r2SCAN+rVV10 gives a single Mo adatom on two layers of pseudomorphic Ag on W(110) (remark: a lower site may have been missed; the added element's arrangement is assumed) a d(ad–Ag), shortest, most stable site of 2.83 Å, a vertical distance above the outermost atom of the clean surface, at the minimum-energy site of 2.14 Å, a Bader charge at the most stable site of 0.37 e and an unsigned Hirshfeld spin moment of the adatom in its ground-state adsorption site of 4.55 Bohr magnetons.
r2SCAN+rVV10 gives a single Ru adatom on a 2-ML pseudomorphic Ag film on Ru(0001) (remark: the adatom is metastable, as it's lower once it enters or rearranges the surface; the added element's arrangement is assumed) a d(ad–Ag), shortest, most stable site of 2.68 Å, a vertical distance above the outermost atom of the clean surface, at the minimum-energy site of 2.12 Å, a Bader charge at the most stable site of 0.18 e and an unsigned Hirshfeld spin moment of the adatom in its ground-state adsorption site of 2.74 Bohr magnetons.
PBEsol gives a single Ru adatom on Pt(111) covered by one pseudomorphic Ag layer (remark: the added element's arrangement is assumed) a d_min(adatom–Ag) at the saddle point of the lowest-energy hopping path of 2.57 Å, a height above the topmost atom of the clean surface at the saddle point of the lowest-barrier hop of 1.98 Å, a q_Bader at the saddle point of the easiest hop of 0.18 e and an absolute Hirshfeld spin moment of the adatom at the saddle point of the easiest hop of 2.62 Bohr magnetons.
r2SCAN+rVV10 predicts that a W monomer on Ag(111) has a d(ad–Ag), shortest, most stable site of 2.75 Å, a vertical distance above the outermost atom of the clean surface, at the minimum-energy site of 2.11 Å, a Bader charge at the most stable site of 0.25 e, an unsigned Hirshfeld spin moment of the adatom in its ground-state adsorption site of 4.37 Bohr magnetons and a ΔE_hcp-fcc of 0.015 eV.